Calculated properties

r²SCAN on r²SCAN+rVV10 geometries run on p(2×1)-O/Mo(110) (0.5 ML, threefold hollow), surface Mo atom (bonded to 2 O and 10 Mo, and to Cl of the adsorbate; 1.1 Å below the adsorbate-free surface's top heavy atom) beside intact adsorbed TiCl4, coverage 0.89 per nm² (remark: partly dissociated, with a bond stretched by over 18%; at best metastable, as a reacted form is lower) finished: Bader charge of Mo (ground state) = 0.69 e, Bader charge of Mo (with the core hole, counting its charge) = 0.23 e